DFT results

Compound & Symmetry & Functional & Result & lab value \\
\hline
Li₂NiO₂ & No. 71 & r2SCANh & calculated Eg^dir 3.20 eV; ρ 3.80 g/cm3; energy above the lowest-energy combination of other phases 30 meV atom⁻¹ & - \\
CoScZrO₅ & No. 2 & r2SCAN+U & calculated Eg^dir 2.17 eV & - \\
TlSbSeS & P21/m & HSE06 & calculated Eg^dir 0.75 eV; bandgap calculated with spin–orbit coupling (SOC) 0.55 eV & - \\
lithium gallium ditelluride (LiGaTe₂) & No. 33 & r2SCANh & calculated Eg^dir 2.72 eV; bandgap calculated with spin–orbit coupling (SOC) 2.20 eV; ρ 4.59 g/cm3; energy above the lowest-energy combination of other phases -29 meV atom⁻¹ & LiGaTe2 (chalcopyrite, I-42d): band gap 2.31 eV, band gap 2.41 eV (single crystal, 298 K) \\
Bi₂NiHfO₆ & No. 14 & r2SCAN+U+rVV10 & calculated Eg^dir 3.29 eV & - \\
K₂BaTiS₅ & No. 4 & rev-vdW-DF2 & calculated Eg^dir 0.70 eV & - \\
ZrTa₂O₆ & No. 60 & HSE06 & calculated Eg^dir 1.22 eV; ρ 8.48 g/cm3; energy above the lowest-energy combination of other phases 63 meV atom⁻¹ & - \\
BaNiSi₂O₆ & No. 139 & PBEsol & calculated Eg^dir 0.85 eV & - \\
Li₂Fe(O₂)(PO₄) & No. 11 & r2SCAN+U & calculated Eg^dir 2.03 eV & - \\
MgBe₂WN₄ & No. 121 & HSE06 & calculated Eg^dir 4.27 eV & - \\
TiV₂O₆ & No. 43 & r2SCAN+U & calculated Eg^dir 0.59 eV & - \\
PdGa2Se4 & C2/m & r2SCAN+rVV10 & calculated Eg^dir 1.83 eV & - \\